DFT results

Cd4TeO7 (F-43m); SevenNet-l3i5 (machine-learned potential); ΔE_f -0.86 eV/atom
CuP2SbSe6 (P-31c); PBE0; theoretical energy band gap 2.15 eV
RuSn2 (I4/mcm), 20 GPa; WC; density of electronic states g(E) within roughly 0.2 eV on either side of the Fermi level 0.562 states/eV per atom
Heusler TiAlRu2 (Fm-3m); r2SCAN; density of electronic states g(E) within roughly 0.2 eV on either side of the Fermi level 0.856 states/eV per atom; mean Fermi velocity ⟨v_F⟩ 3.410 10⁵ m/s; Hill shear modulus 100.5 GPa; isotropic Young's modulus in the Voigt–Reuss–Hill (VRH) scheme 262.9 GPa; elastic modulus C11 364.9 GPa; elastic modulus C12 159.0 GPa
L11 PtAg (R-3m); WC; theoretical energy band gap 0.00 eV
Sn2CGe (P-4m2); LDA; lowest optical-branch frequency at the BZ center (negative for an imaginary mode) 81.68 1/cm
Mg7PbSe6Te2 (Amm2); PBEsol; electron band mass 0.55 m₀
GeHf2O6 (C2); PBEsol (remark: doubtful); hole eff. mass (directional harmonic avg.) 3.244 m₀